First-principles data

compound & symmetry & system & functional & result \\
\hline
tetragonal HfCuSn & P4/nmm & manganese dopant on a hafnium site, 1 out of 8 & DFT (PBEsol) & lattice parameter a 4.047 Å; unit-cell edge length c 6.637 Å; average distance from the impurity site to the 9 nearest atoms 2.875 Å; ΔV/V (per-atom volumes) -0.403 % \\
Ag3Au5Sn & Imm2 & - & MS-B86bl & near-Fermi-level density of states (DOS, window half-width ≈ 0.4 eV) 0.282 states/eV per atom \\